formula & symmetry & system & method & remark & result \\
\hline
amorphous In-Ga-Zn oxide (In:Ga:Zn = 3:1:1) & - & O atom (bonded to 3 In and 1 Ga; to 3 In and 1 Zn without the defect; 3.85 Å from the defect) at an O vacancy holding one H (charge +1; as H on metal; the missing O was bonded to 1 In and 3 Zn; nearest metals Zn at 2.0 Å, Zn at 2.1 Å, Zn at 2.4 Å, In at 2.5 Å and In at 3.0 Å) & r2SCAN meta-GGA & not checked against measurements; a learned potential made the glass; without the cell's charged background, about 0.2 eV higher per unit of positive charge; with the core hole its sign may differ & initial-state O 1s core-level binding energy shift relative to the O average in the defect-free film -0.62 eV; ΔEB(O 1s, initial state) with respect to the same site in the defect-free cell 0.11 eV \\
low-density amorphous InGaZnO₄ (5.53 g/cm³) & - & Ga atom (bonded to 5 O; 3.62 Å from the defect) at an O vacancy (charge +2; the missing O was bonded to 1 In and 2 Ga; nearest metals In at 2.3 Å, Ga at 2.5 Å, Zn at 2.9 Å, Ga at 3.1 Å and Ga at 3.5 Å) & r2SCAN meta-GGA & not checked against measurements; a learned potential made the glass; without the cell's charged background, about 0.2 eV higher per unit of positive charge; with the core hole its sign may differ & initial-state Ga 1s core-level binding energy shift relative to the Ga average in the defect-free film 0.52 eV; ΔEB(Ga 1s, initial state) with respect to the same site in the defect-free cell 0.10 eV \\
a-TiO₂ with an OH site density of 4.1 sites/nm² & - & reaction C2H3O2* + H2O → AcOH + OH* at a full inhibitor layer of acetic acid (bound by AcOH + OH* → C2H3O2* + H2O; 4.1 per nm²), surface cell area 1.46 nm² & r2SCAN+rVV10 & one patch of a glass that a learned potential made & dTS(H–O) of the bond formed in the reaction 1.27 angstrom; dTS(O–Ti) of the bond formed in the reaction 2.25 angstrom; dTS(O–H) of the bond cleaved in the reaction 1.16 angstrom; dTS(C–Ti) of the bond cleaved in the reaction 3.02 angstrom; smallest of the 3 scissile oxygen–titanium bond distances at the transition state 2.01 angstrom; longest oxygen–titanium distance in the transition state among the 3 such bonds broken in the reaction 3.80 angstrom \\
ligand redistribution YCl₃(g) + Si₂H₆(g) → YHCl₂(g) + SiH₃SiH₂Cl(g) & - & - & PW6B95-D3(BJ)//ωB97X-D3(BJ) & not checked against measurements & heat of reaction ΔH at 298 K 147.9 kJ mol⁻¹ \\
non-crystalline Si₃N₄ with surface concentrations [NH₂] = 4.3 nm⁻² and [NH] = 4.3 nm⁻² & - & etch step (*N)2(*NH)Si(NH2) + HF(g) → (*N)2(*NH)SiF + NH3(g) (HF replacing NH2), four-coordinate Si site, Si-N = 1.71/1.71/1.81/1.85 Å in the initial state, 1.71 Å bond dissociates, 1.16 nm² periodic cell & RPBE//r2SCAN+rVV10 & not checked against measurements; its edge-sharing tetrahedra may be unusually reactive; one patch of a glass that a learned potential made; one site of one small amorphous model; other bonds change too; the surface is metastable, as it has a lower form & E(separated products) − E(separated reactants) -1.44 eV; relative energy of the adsorbed product state (separated reactants = 0) -1.65 eV; E_des of the gaseous product 0.21 eV \\
amorphous SiO2 with 4.1 OH per nm² & - & reaction O-[C4H12NSi]* + AlMe3 → O-AlMe2* + [C4H12NSi]Me (AlMe3 = trimethylaluminium) at a full inhibitor layer of bis(dimethylamino)dimethylsilane (bound by SiMe2(NMe2)2 + H* → SiC4H12N* + C2H7N; 2.1 per nm²), 1.45 nm² cell, gas at 10 Pa & transition-state theory on r2SCAN+rVV10 & not checked against measurements; one patch of a glass that a learned potential made; other bonds change too; the slab has a lower form; with estimated vibrations & log10(r_net / s⁻¹) per site at 150 °C, competing reactions neglected -10.5; log10(r_net / s⁻¹) per site at 250 °C, competing reactions neglected -8.2; log10(r_net / s⁻¹) per site at 350 °C, competing reactions neglected -7.1 \\
Ir(111) with one fcc-bound O atom per four top-layer Ir atoms (2×2 periodicity) & - & C atom (in CH3; bonded to 3 H, and to O of the surface) of reacted AlMe2Cl (split into CH3AlCl (on Ir and O) and CH3 (on O)), adsorbed at an areal density of 0.98/nm² & RPBE ΔSCF on r2SCAN+rVV10 geometries & not checked against measurements; other products may be lower & C 1s binding energy shift relative to C bonded to 3 H and Al in gas-phase AlMe2Cl, with the work function of the adsorbate-free surface added 1.04 eV \\
hexagonal La2O3 & P-3m1 & Zn on La's site, net spin 1 μB at charge -2 and 0 μB at charge -3 & DD-r2SCAN & one charge is never the lowest (negative U) & (2-/3-) CTL above the VBM 4.94 eV; (2-/3-) CTL below the CBM 1.09 eV \\
Nb & Im-3m & Sb on Nb's site & PBEsol + defect scattering theory & - & Δρ0/c in the dilute limit 5.56 μΩ cm per at.% \\
hydroxylated monoclinic HfO₂ (1̄11) facet with 2.3 terminal OH and 2.3 μ-OH groups per nm² & - & C atom (in C6H16HfN2; bonded to 3 H and C; C-C 1.53 Å) of the adsorbed product of the step O-H* + O-Hf(NEtMe)3* → (O)2Hf(NEtMe)2* + HNEtMe (earlier: Hf(NEtMe)4 binds at O-H and loses NEtMe as HNEtMe), adsorbed at an areal density of 0.76/nm² & r2SCAN ΔSCF on r2SCAN+rVV10 geometries & not checked against measurements; the product may have lower forms & C 1s core-level shift vs. C bound to 3 H and another C in gas-phase TEMAH -0.59 eV; initial-state part of the C 1s shift (relative to C bonded to 3 H and C in gaseous Hf(NEtMe)4) 0.32 eV; final-state (screening) part of the C 1s shift (relative to C bonded to 3 H and C in gaseous Hf(NEtMe)4) -0.91 eV \\
B₂CaIr₂ & Fddd & r2SCAN-optimized geometry with lattice parameters a < b < c & LAK & - & (ρ₀λ)_a, constant mean free path 49.6 ×10⁻¹⁶ Ω m²; b-axis ρ₀λ figure of merit in the constant-mean-free-path approximation 27.6 ×10⁻¹⁶ Ω m²; (ρ₀λ)_c, constant mean free path 61.2 ×10⁻¹⁶ Ω m²; ρ0λ from the directionally averaged conductivity in the constant-mean-free-path approximation 41.2 ×10⁻¹⁶ Ω m² \\
amorphous In-Ga-Zn-O (In:Ga:Zn = 5:1:6) & - & H atom (of a hydroxyl; nearest O at 1.040 and 1.45 Å; its O has Zn at 1.96 Å (which has 4 O), Zn at 2.03 Å (5 O), In at 2.25 Å (5 O)) at an O vacancy holding two H (charge +2; as one H on metal and a hydroxyl; the missing O was bonded to 1 In and 3 Zn; nearest metals Zn at 1.8 Å, In at 2.0 Å, Zn at 2.4 Å, Zn at 2.4 Å and In at 3.6 Å) & HSE06 on r2SCAN geometries & such values missed their lab check, which had only other elements; a learned potential made the glass; includes a lasting rearrangement of the glass & C_Q(²H) 0.112 MHz; electric field gradient asymmetry parameter 0.08 \\
clean (0001) facet of Ru & - & reaction Ru(C6H6)(chd) → C12H13Ru* + H* (by C-H scission; Ru(C6H6)(chd) = (benzene)(1,3-cyclohexadiene)ruthenium) at a full inhibitor layer of butanethiol (bound by BuSH → C4H9S* + ½ H2; 5.7 per nm²), surface cell area 1.57 nm² & optB88-vdW//r2SCAN+rVV10 & not checked against measurements; a surface atom is drawn up, over an unknown barrier; from a constrained structure, not a true saddle & apparent activation energy relative to the separated reactants 6.43 eV; activation barrier relative to the adsorbed state 7.12 eV; change in transition-state energy on inhibition, inhibited minus uninhibited, most favourable site on each surface 8.89 eV \\
Co & Fm-3m & O migration by the interstitial mechanism, ferromagnetic, under 1 bar each of H2O and H2, as if the solution stayed dilute and no compound formed & r2SCAN + harmonic transition-state theory on rescaled RPBE geometries and vibrations & the same calculation in RPBE missed its lab check on diffusivities; this functional tends to overestimate metals' moments & log10 P (permeability in atoms/m/s, T = 100 °C) -23.8; log10 P (permeability in atoms/m/s, T = 400 °C) -4.0; log10 P (permeability in atoms/m/s, T = 800 °C) 5.3 \\
tungsten disilicide & I4/mmm & silver diffusion by exchange with a vacancy, substituting for Si, as a complex with a vacant Si site & RPBE on r2SCAN geometries & the same calculation in r2SCAN missed its lab check; may not be converged with the cell's size & activation energy for diffusion with a frozen-in vacancy concentration 0.84 eV \\
InAs (F-43m) with Zn on 3.12% of the In sites (5.6×10²⁰ cm⁻³) & - & periodic array of neutral dopants, at the undoped r2SCAN+rVV10 lattice, no spin-orbit coupling & r2SCAN meta-GGA & not checked against measurements & ratio of free-hole concentration to dopant concentration 1 \\
t-HfO₂ (101) slab in vacuum (P42/nmc, 6 cation layers) & - & indices referred to a 3.6 × 3.6 × 5.2 Å cell, clean surfaces, 1 Ba substituting for Hf and 1 O vacancy per 45 Å² surface cell, dopants in the top cation layer & LDA on r2SCAN+rVV10 geometries & not checked against measurements; the doped film is only metastable & solution energy (taking up rock-salt BaO and giving off monoclinic HfO2) -2.121 eV per Ba; ΔE_vac(doped) − ΔE_vac(undoped) with ΔE_vac taken as dopant-side face minus far face -1.27 eV \\
stannic oxide & P4₂/mnm & shear displacement by [001] across the (110) plane, interplanar spacing 0.75 Å at the slip plane & r2SCAN meta-GGA & - & magnitude of the slip vector 3.201 angstrom \\
3-layer stack of GaSe in AbbA BccB CbbC stacking & - & anion positions in capital letters, lowest atomic plane first & DFT-LDA & not checked against measurements & distance between neighboring atomic planes at the interface of layers 1 and 2 from the bottom 3.096 angstrom; distance between neighboring atomic planes at the interface of layers 2 and 3 from the bottom 3.144 angstrom \\
the reaction Mo(CH2CHCH2)Cp(CO)2* + O* → Mo(cyclo[CCHCHCHCH])(CH2CHCH2)(CO)2* + OH* on Mo(321) & - & - & harmonic transition-state theory on rev-vdW-DF2 & this method missed its lab check on barriers; the barrier may be far too high, as the path may not begin at the reactant's lowest pose & lg(kf/s⁻¹) at 200 °C, site-normalised, unit coverages -19.6; lg(kf/s⁻¹) at 300 °C, site-normalised, unit coverages -13.8; lg(kf/s⁻¹) at 400 °C, site-normalised, unit coverages -9.7; lg(k_rev/s⁻¹) at 300 °C, site-normalised, unit coverages -16.0 \\
amorphous TiB₂ & - & without spin polarization & r2SCAN meta-GGA & not checked against measurements; a learned potential made the glass & density 4.17 g/cc; density of states at the Fermi level 0.28 states/(eV atom) \\
Si(111), with one H on each top Si atom, then modified (H replaced by F: 7.8 per nm²) & - & recoil ejection of SiF from the surface, kick along the outward normal to the group SiF as a whole, which has 3 Si-Si bonds to the surface and whose Si lies 1.61 Å below the highest atom, 1.15 nm² cell at 0 K, one trajectory after a recoil of 7.607 eV & r2SCAN molecular dynamics & - & atomic-sphere magnetic moment of the SiF group at t = 114.76 fs 0.22 Bohr magnetons \\
hydroxylated monoclinic ZrO2(-111), with 4.5 bridging OH per nm² & - & reaction MoCl5 → MoCl4* + Cl*, 1.33 nm² cell, gas at 10 Pa & transition-state theory on r2SCAN+rVV10 & this method missed its lab check on sticking probabilities; an unconfirmed saddle; other bonds change too; the saddle may be that of another motion; with estimated vibrations & base-10 logarithm of the reverse rate coefficient in s⁻¹ at 250 °C 5.9 \\
clean (110) facet of W & - & inhibitor layer of benzenethiol (bound by PhSH → C6H5* + S* + ½ H2), surface cell area 1.48 nm² & RPBE//r2SCAN+rVV10 & r2SCAN+rVV10 missed its lab check on layers' densities and losses; the first product reacted further; this form may be reached only by further steps & differential adsorption reaction energy per molecule, 0 → 0.7 molecules/nm² (negative = exothermic) -3.53 eV; differential adsorption reaction energy per molecule, 0.7 → 1.3 molecules/nm² (negative = exothermic) -3.54 eV; differential adsorption reaction energy per molecule, 1.3 → 2 molecules/nm² (negative = exothermic) -2.17 eV; differential adsorption reaction energy per molecule, 2 → 2.7 molecules/nm² (negative = exothermic) -0.89 eV \\
gas-phase dissociation 4-CF3C6H4NH2⁺ → C7H4F3 (SMILES FC(F)(F)c1cc[c]cc1) + NH2⁺ & - & parent molecule: 4-(trifluoromethyl)aniline & ωB97M-V//ωB97X-D3(BJ) & not checked against measurements & energy of dissociation at 0 K 7.66 eV \\
a free-standing (101) film of 12 cation layers cut from polar orthorhombic (Pca21) Hf0.5Zr0.5O2 & - & polar axis c, Hf and Zr in alternate planes, bare & r2SCAN+rVV10 & not checked against measurements; it may have no barrier to the lower form; only metastable & layer-averaged cation Bader charge (cation layer 1, numbered from the positive face of the polarisation) 2.57 e; layer-averaged cation Bader charge (cation layer 2, numbered from the positive face of the polarisation) 2.65 e; layer-averaged cation Bader charge (cation layer 3, numbered from the positive face of the polarisation) 2.67 e; layer-averaged cation Bader charge (cation layer 4, numbered from the positive face of the polarisation) 2.67 e; layer-averaged cation Bader charge (cation layer 5, numbered from the positive face of the polarisation) 2.67 e; layer-averaged cation Bader charge (cation layer 6, numbered from the positive face of the polarisation) 2.67 e \\
alpha-gallium(III) nitride & - & Se_N center, lowest formation energy configuration for each q & DD-r2SCAN & not checked against measurements & lowest principal value of the defect elastic dipole, q = +1, Fermi energy at the valence-band maximum (expansion positive) 19.6 eV; elastic dipole tensor, middle principal component, q = +1, EF at VBM, positive if the defect expands the lattice 21.8 eV; P1 in the +1 charge state for EF = Ev (elastic dipole principal values ordered P1 ≥ P2 ≥ P3, positive for dilatation of the crystal) 21.8 eV \\
the gas-phase dissociative ionization e⁻ + RuOCl → RuO⁺ + Cl + 2 e⁻ & - & - & B2GP-PLYP-D3(BJ)//ωB97X-D3(BJ) & not checked against measurements; a ground state's spin is unsure & 0 K thermochemical threshold energy 12.03 eV \\
the gas-phase reaction SiBr4 → SiBr3 + Br & - & - & r2SCAN+rVV10//PBE0-D3(BJ) & - & ΔH_rxn at 298 K 355.4 kJ mol⁻¹ \\
insertion channel of the gas-phase SiH₂ + NbBr₅ reaction leading to Nb(SiH₂Br)Br₄ & - & - & collision theory for hard spheres 5 Å across & not checked against measurements; no saddle was found, and the real rate may be far lower; may be far slower at low pressure & log10 of an upper bound on the high-pressure-limit rate coefficient in cm³ molecule⁻¹ s⁻¹ at 100 °C -9.4; log10 of an upper bound on the high-pressure-limit rate coefficient in cm³ molecule⁻¹ s⁻¹ at 200 °C -9.3; log10 of an upper bound on the high-pressure-limit rate coefficient in cm³ molecule⁻¹ s⁻¹ at 300 °C -9.3; log10 of an upper bound on the high-pressure-limit rate coefficient in cm³ molecule⁻¹ s⁻¹ at 400 °C -9.3 \\
Mo-site-doped 2H-MoS₂ (P63/mmc) with an atomic ratio Nb/(Mo + Nb) of 2% (3.7×10²⁰ cm⁻³) & - & bulk layered material, ordered neutral dopants, lattice constants fixed at pristine r2SCAN+rVV10 values, SOC neglected & LAK on r2SCAN+rVV10 geometries & the same calculation in HSE06 missed its lab check & c-axis optical effective mass of the pure host with the Fermi level rigidly shifted to give the same hole density 0.886 m₀; rigid-band in-plane (⊥ c) optical effective mass of the undoped host at the same hole density 0.736 m₀ \\
the fcc Cu(111) / 4 atomic planes of hcp Ru(0001) / fcc Cu(111) junction & - & listed from the bottom up, matched at 13:12:13 surface cells, strained by up to 1.8%, each crystal's close-packed rows turned from the last one's by 16° then 16°, the two leads aligned & LAK + Landauer transport & the same calculation in r2SCAN missed its lab check on sharp joins of pure metals; an idealized interface & resistance–area product (RA) 1.06 fΩ m²; average probability of electron reflection 54.1 %; specific Landauer conductance (per unit area) 0.5107 ×10¹⁵ S/m² \\